DFT results

C at the Cu Σ3 (112)[1-10] symmetric tilt GB (fcc), A = 0.63 nm² per solute by RPBE (remark: the same calculation in r2SCAN missed its lab check) => E_seg at the most stable segregation site, relative to an interstitial site in bulk Cu (negative if bound) -0.40 eV